Simulation summary

Within PET-OMAD-S (machine-learned potential), a two-dimensional (2D) nanosheet of ordered HfSe1.5S0.5 (remark: doubtful: the cell and its end members may not have kept one structure) is found to have an E_mix (reference: HfSe2 and HfS2 sheets of the same type) of 0.126 meV atom⁻¹.